According to PBEsol+DMFT, hexagonal V2NbTaN4 (P-6m2) has a maximum long-time d-shell magnetic moment in the paramagnetic phase of 0.127 Bohr magnetons and a maximum short-time (τ = 0) d-shell moment of 1.697 Bohr magnetons.